First-principles data

Crystal; System; Functional; Remark; Result
amorphous SiO2 with 4.1 OH per nm²; "reaction O-H* + O-AlEt2* → (O)2AlEt* + C2H6 (later ligand exchange; following O-H* + AlEt3 → O-AlEt2* + C2H6; the grafted Al is bonded to one O and one OH of the surface), 1.45 nm² cell"; r2SCAN+rVV10; "this method missed its lab check on barriers; a higher saddle may lie on the way; one patch of a glass that a learned potential made"; "activation barrier 0.54 eV; reverse barrier (from the adsorbed products) 1.70 eV"
fluorinated beta-Ga2O3(010), 11.6 F/nm²; "ligand transfer F* + AlCl(CH3)2 → CH3* + AlFCl(CH3), which hands CH3 to a top Ga atom (originally bonded to 3 F and 2 O; already with 1 CH3 in place of as many F), 1.37 nm² cell"; rev-vdW-DF2//r2SCAN+rVV10; "r2SCAN+rVV10 missed its lab check on barriers; a higher saddle may lie on the way; a lower path may exist; the barrier may be largely the molecule's release from another site; the surface is metastable, as it has a lower form"; "activation barrier (from the adsorbed state) 1.72 eV; transition-state energy (relative to the separated reactants) 0.02 eV; reverse barrier (from the adsorbed products) 0.59 eV"
a-HfO2 with a surface OH coverage of 6.7 per nm²; reaction imidazole → N2C3H3* + H* (by N-H scission), 1.19 nm² cell; rev-vdW-DF2//r2SCAN+rVV10; "r2SCAN+rVV10 missed its lab check on barriers; one patch of a glass that a learned potential made"; "activation barrier (from the adsorbed state) 0.70 eV; transition-state energy (relative to the separated reactants) -0.64 eV"
clean ruthenium (0001) surface; reaction TiCl4 → TiCl3* + Cl* (dissociative adsorption), 1.01 nm² cell; r2SCAN+rVV10; "this method missed its lab check on barriers; a higher saddle may lie on the way; other bonds change too; the saddle covers only a later part of the step"; "activation barrier (from the adsorbed state) 0.19 eV; transition-state energy (relative to the separated reactants) -3.34 eV; reverse barrier 0.16 eV"
fluorinated wurtzite ZnO (10-10) surface with an F coverage of 11.9 nm⁻²; ligand transfer F* + Hacac → acac* + HF, which hands acac to a top Zn atom (originally bonded to 4 F and 1 O), 1.34 nm² cell; r2SCAN+rVV10; "this method missed its lab check on barriers; a higher saddle may lie on the way; the surface is metastable, as it has a lower form"; "activation barrier (from the adsorbed state) 0.51 eV; transition-state energy (relative to the separated reactants) -0.77 eV; reverse barrier (from the adsorbed products) 0.05 eV; overall barrier (largest rise from any state to a later one, desorption included) 0.72 eV"
2×1-reconstructed silicon (100) surface with each dimer capped by one NH2 and one H, every NH2 at the same end along the row; reaction N-H* + SiH(NMe2)3 → N-SiH(NMe2)2* + HNMe2 (first ligand exchange), 1.18 nm² cell; HSE06-D3(BJ)//r2SCAN+rVV10; r2SCAN+rVV10 missed its lab check on barriers; "activation barrier (from the adsorbed state) 1.28 eV; transition-state energy (relative to the separated reactants) 0.60 eV; reverse barrier (from the adsorbed products) 1.46 eV; overall barrier (largest rise from any state to a later one, desorption included) 1.28 eV"
Ge(100)-(2×1):H with one H per dimer atom; reaction Ge-H* + Ge2H6 → Ge-GeH2(GeH3)* + H2, 1.28 nm² cell; ωB97M-V//r2SCAN+rVV10; "r2SCAN+rVV10 missed its lab check on barriers; a lower path may exist"; "activation barrier (from the adsorbed state) 2.21 eV; transition-state energy (relative to the separated reactants) 1.70 eV"
amorphous SiOCN with 11% H (modelled as Si40O40N18C10H14); reaction Si-N + NH3 → Si-NH2 + H-N of one molecule with one Si-N bond, at one 1.8 Å bond picked for a low transition state, with the attacked Si bonded to 1 O, 2 N and 1 C, and the leaving N to 3 Si at angles of 111° and 131° to the bond; rev-vdW-DF2 on r2SCAN+rVV10 geometries; "barely checked against measurements; the glass is a bond-switching model; other bonds change too; probably about 0.2 eV too low, to judge by coupled cluster on molecules; includes the molecule's move from another atom, where it may react more easily"; activation barrier (from the molecule's lowest state beside the bond) 0.76 eV
bare W(110); "reaction C4H11OSi* + H2O → SiMe3(OMe) + OH* at a full inhibitor layer of methoxytrimethylsilane (bound by SiMe3(OMe) → SiC4H11O* + ½ H2; 2.7 per nm²), 1.48 nm² cell"; RPBE//r2SCAN+rVV10; "r2SCAN+rVV10 missed its lab check on layers' densities and losses; some of the layer's molecules broke further as it was packed"; "activation barrier (from the adsorbed state) 0.61 eV; transition-state energy (relative to the separated reactants) 0.96 eV; reaction energy (from the separated reactants to the adsorbed products) -0.37 eV; reaction energy (from the separated reactants to the separated products) -1.91 eV; desorption energy of the gaseous product -1.54 eV"
OH-covered Cu2O(100) (5.6 bridging OH per nm²), a model for native Cu oxide; reaction O-H* + RuCpEt(CO)2 → O-RuEt(CO)2* + CpH (RuCpEt(CO)2 = dicarbonyl(cyclopentadienyl)(ethyl)ruthenium), 1.43 nm² cell; rev-vdW-DF2//r2SCAN+rVV10; "r2SCAN+rVV10 missed its lab check on barriers; a higher saddle may lie on the way"; "activation barrier (from the adsorbed state) 1.45 eV; transition-state energy (relative to the separated reactants) 0.80 eV"
clean (110) surface of molybdenum; reaction Ru(chd)(CO)3 → Ru(CO)3* + chd* (Ru(chd)(CO)3 = tricarbonyl(1,3-cyclohexadiene)ruthenium), 1.12 nm² cell; RPBE//r2SCAN+rVV10; "r2SCAN+rVV10 missed its lab check on barriers; from a constrained structure, not a true saddle"; "activation barrier (from the adsorbed state) 1.37 eV; transition-state energy (relative to the separated reactants) -1.07 eV"
H-covered Si(001)-(2×1) with one As atom as the other half of the first atom's dimer; reaction H* + H* → H2(g) (recombinative desorption) at neighbouring atoms of two dimers in one row (Si-H and Si-H), no H on As, 2.36 nm² cell; r2SCAN+rVV10; this method missed its lab check on barriers; "activation barrier 2.35 eV; reverse barrier (from the adsorbed products) 0.06 eV; overall barrier (largest rise from any state to a later one, desorption included) 2.35 eV"
otherwise bare Ge(001)-2×1 surface with a full top layer of P atoms; reaction 2 P (top layer) → P2(g) + a dimer vacancy (desorption of a group V dimer) at the two atoms of one dimer (bare P and bare P), 2.56 nm² cell; rev-vdW-DF2//r2SCAN+rVV10; "not checked against measurements; for the first to leave a perfect terrace; no saddle was found"; activation barrier 4.43 eV
clean TiN(100); "reaction SiMe3(NHSiMe3) → C6H18NSi2* + H* (by C-H scission, with the H going to the surface's N; SiMe3(NHSiMe3) = hexamethyldisilazane), 1.16 nm² cell"; rev-vdW-DF2//r2SCAN+rVV10; r2SCAN+rVV10 missed its lab check on barriers; "activation barrier (from the adsorbed state) 1.10 eV; transition-state energy (relative to the separated reactants) 0.33 eV"
hydroxylated α-Al2O3(0001) with 15.3 bridging OH/nm²; reaction O-H* + AlMe2(OiPr) → O-AlMe(OiPr)* + CH4 (first ligand exchange), 1.37 nm² cell; r2SCAN+rVV10; this method missed its lab check on barriers; "activation barrier (from the adsorbed state) 0.76 eV; transition-state energy (relative to the separated reactants) -1.47 eV; reverse barrier (from the adsorbed products) 1.30 eV"
clean InN(10-10); "reaction Mg(C5H5)2(g) → MgC5H5* + C5H5* (dissociative adsorption; MgC5H5 goes to the N atom and C5H5 to the In atom) at two bonded surface atoms (bare In and bare N), 1.61 nm² cell"; HSE06-D3(BJ)//r2SCAN+rVV10; "r2SCAN+rVV10 missed its lab check on barriers; a higher saddle may lie on the way; the saddle covers only a later part of the step; the saddle may be that of another motion"; "activation barrier (from an intermediate) 0.90 eV; transition-state energy (relative to the separated reactants) -2.80 eV; reverse barrier (from an intermediate) 0.12 eV"
Si0.5Ge0.5(100)(2×1) with two H per dimer (one on each atom); etch step (*Ge)2(*GeH)Si(OH) + H2O(g) → (*Ge)2Si(OH)2 + *GeH2 (H2O breaking the Si-Ge dimer bond), at the Si that starts bonded to O at 1.66, Ge at 2.39, Ge at 2.39 and Ge at 2.46 Å, whose 2.46 Å bond breaks, 1.22 nm² cell; rev-vdW-DF2//r2SCAN+rVV10; "r2SCAN+rVV10 missed its lab check on barriers; one random arrangement of the alloy"; "activation barrier (from the adsorbed state) 1.13 eV; transition-state energy (relative to the separated reactants) 0.70 eV; reverse barrier 1.54 eV"
amorphous Ta2O5 with 4.7 OH per nm²; "reaction C2H3O2* + H2O → AcOH + OH* at a full inhibitor layer of acetic acid (bound by AcOH + OH* → C2H3O2* + H2O; 3.9 per nm²), 1.27 nm² cell"; r2SCAN+rVV10; "this method missed its lab check on layers' densities and losses; includes a rearrangement of the surface; one patch of a glass that a learned potential made; the reference surface relaxed to a lower form; the slab has a lower form"; activation barrier (from the adsorbed state) 0.24 eV
Si(001)-2x1:H containing one C atom in the subsurface position right below the reaction site; reaction H* + H* → H2(g) (recombinative desorption) at the two atoms of one dimer (Si-H and Si-H), 2.36 nm² cell; RPBE//r2SCAN+rVV10; r2SCAN+rVV10 missed its lab check on barriers; "activation barrier 2.50 eV; reverse barrier (from the adsorbed products) 0.61 eV"
(0001) surface of β-Si3N4 terminated by Cl (6.0 nm⁻²) and NH (6.0 nm⁻²); etch step (*N)2(*NH)SiCl + HF(g) + HF(g) → (*N)2(*NH)SiF + HCl(g) + HF(g) (HF replacing Cl, with a second HF as the proton's relay), 1.50 nm² cell; RPBE//r2SCAN+rVV10; r2SCAN+rVV10 missed its lab check on barriers; "activation barrier (from the adsorbed state) 1.97 eV; transition-state energy (relative to the separated reactants) 1.82 eV; reverse barrier (from the adsorbed products) 2.61 eV"
clean (111) surface of copper; reaction CoCp2 → Co(C5H5)* + C5H5* (CoCp2 = bis(cyclopentadienyl)cobalt), 0.88 nm² cell; optB88-vdW//r2SCAN+rVV10; "r2SCAN+rVV10 missed its lab check on barriers; a higher saddle may lie on the way; an unconfirmed saddle"; "activation barrier (from the adsorbed state) 1.76 eV; transition-state energy (relative to the separated reactants) 0.62 eV"
amorphous MoO3 slab with a surface OH density of 4.1 per nm², modeling the native oxide on molybdenum; reaction Ru(dmbd)(CO)3 → Ru(dmbd)(CO)2* + CO (Ru(dmbd)(CO)3 = tricarbonyl(2,3-dimethylbutadiene)ruthenium), 1.46 nm² cell; r2SCAN+rVV10; "this method missed its lab check on barriers; an approximate top, which may be no true saddle; an electron probably moves on adsorption; its electronic state is in doubt; one patch of a glass that a learned potential made"; activation barrier (from the adsorbed state) 0.98 eV
a-InGaZnO4 with a surface OH coverage of 6.9 per nm²; reaction Ru(EtCp)2 → Ru(EtCp)* + EtCp* (Ru(EtCp)2 = bis(ethylcyclopentadienyl)ruthenium), 1.16 nm² cell; HSE06-D3(BJ)//r2SCAN+rVV10; "r2SCAN+rVV10 missed its lab check on barriers; crowded by its periodic images; one patch of a glass that a learned potential made; the saddle covers only part of the step; the slab has a lower form"; "activation barrier (from the adsorbed state) 2.49 eV; transition-state energy (relative to the separated reactants) 1.10 eV"
adsorbate-free Si0.75Ge0.25(001)-(2×1) with its in-plane lattice constrained to that of Si (−1.0%); reaction P (adatom) + Si (top layer) → P (top layer) + Si (adatom) (an adatom's exchange into the top layer), 2.36 nm² cell; HSE06-D3(BJ)//r2SCAN+rVV10; "not checked against measurements; its electronic state is in doubt; one random arrangement of the alloy"; "activation barrier 1.18 eV; reverse barrier 0.82 eV; overall barrier (largest rise from any state to a later one) 1.18 eV"